We ran optPBE-vdW on monoclinic ReSSe in C2/m and found that its incompressibility is 39 GPa.
We ran SevenNet-l3i5 (machine-learned potential) on hexagonal InTi5 in P-62m and found that its incompressibility is 107 GPa.